Q: What does HSE06@PBE give for Na2PS3 (space group No. 12)?
A: The calculated band gap E_g is 3.9 eV.